DFT results

Crystal  Space group  System  Theory  Result
4H-SiC  P63mc  As on Si's site next to a vacancy of C, 4H polytype, charge +2, spin 1/2, on the hexagonal site of C and the hexagonal site of Si, about C3v symmetry, nucleus: Si with 3 C at 1.84 to 1.85 Å, 3.18 Å from the atom with the most spin, mean of 3 alike  DD-PBE0 on HSE06 geometries  spin density integrated over the atom's Voronoi cell 0.114 electrons
m-hafnia  -  Ni_i defect, charge +1, spin 1/2, about Ci symmetry, nucleus: Hf with 7 O at 2.05 to 2.22 Å, 2.93 Å from the atom with the most spin, mean of 2 alike  DD-PBE0 on HSE06 geometries  spin density integrated over the atom's Voronoi cell -0.002 electrons
low quartz (silica)  -  Mg_Si-H_i pair, charge 0, spin 1/2, about C1 symmetry, nucleus: Si with 4 O at 1.61 Å, 1.61 Å from the atom with the most spin  HSE06  spin density integrated over the atom's Voronoi cell -0.001 electrons; s-projected spin magnetization within the atom's PAW sphere -0.002 electrons; p-orbital spin population in the atom's PAW sphere -0.004 electrons; integrated d spin density inside the atomic PAW sphere 0.003 electrons
diamond cubic Si  Fd-3m  N on Si's site next to a vacancy of Si, charge 0, spin 1/2, about Cs symmetry, nucleus: Si with 3 Si at 2.33 to 2.34 Å, with the most spin  PBEsol on HSE06 geometries  spin density integrated over the atom's Voronoi cell 0.400 electrons